Crystal	Space group	Case	Theory	Remark	E_f [eV]
Ga2Al4P3Sb3	Pm	neutral Al-on-Sb antisite (next to 4 Al), 48-atom cell, from the pure elements	r²SCAN	doubtful	2.3
Sn4S3Se4Te	Pm	neutral S vacancy (site 1 of 3), 24-atom cell, from the pure elements	r²SCAN	doubtful: it includes the strain energy of another functional's geometry	1.5
PbSnSSe	P2₁/m	neutral S-on-Pb antisite (S_Pb), 32-site supercell, all Δμ = 0 relative to the elemental phases	r2SCAN+rVV10	doubtful: it includes the strain energy of another functional's geometry	2.4
Ti₂Zr₂MoC₅	R3m	neutral C vacancy (V_C) (site 3 of 5), 40-site supercell, all Δμ = 0 relative to the elemental phases	HSE06	doubtful: it includes the strain energy of another functional's geometry	1.0